First-principles data

- Zn(C₂H₅)F* → Zn(C₂H₅)* + F* on Pt(111): harmonic transition-state theory on rev-vdW-DF2 (remark: this method missed its lab check on barriers) log10 k_fwd (s⁻¹) at 200 °C 8.9, log10 k_fwd (s⁻¹) at 300 °C 9.6, log10 k_fwd (s⁻¹) at 400 °C 10.0, log10 of the backward rate constant in site⁻¹ s⁻¹ at 300 °C and unit coverages 12.1, log10 of the reactive sticking probability at 300 °C 0.0
- 4H-SiC, boron dopant on a silicon site paired with carbon on the silicon site, minimum-energy configuration at every charge state: DD-r²SCAN (remark: the pair may not be bound; its two charges lie on unlike sites or axes; not checked against measurements) acceptor ionization energy (0/-) 1.07 eV, rate of change with pressure of E_T − E_V for the (0/-1) level -16 meV/GPa, linear pressure coefficient of E_CBM − ε(0/-1) 19 meV/GPa
- Si₂CN₄ (Aea2), nickel dopant on a silicon site: DD-RSH-CAM (remark: less sure for a partly filled d or f shell; this method missed its lab check) (-/2-) level relative to the valence band maximum 3.06 eV, (-/2-) level's depth below the conduction band minimum 4.39 eV
- gas-phase ligand exchange between Pt(CH₃)F₅ and Al(CH₃)₃ to form Pt(CH₃)₂F₄ and Al(CH₃)₂F: transition-state theory with Eckart tunneling on ωB97M-V//ωB97X-D3(BJ) (remark: not checked against measurements; in ωB97M-V at 300 °C it's limited by collisions, so only an upper bound; a species has a lower, rearranged form; a lower saddle may exist; needs a change of spin, so may be far slower; overstated, as the saddle lies below the reactants; the pair may be trapped as a complex; a path in another spin may be far faster; strong spin-orbit coupling is left out; a species is a high-lying triplet, not what would really form) log_10 P_r (reaction probability per collision, triplet path, HPL, 100 °C) 0.0, log_10 P_r (reaction probability per collision, triplet path, HPL, 200 °C) 0.0, log_10 P_r (reaction probability per collision, triplet path, HPL, 300 °C) 0.0, log_10 P_r (reaction probability per collision, triplet path, HPL, 400 °C) 0.0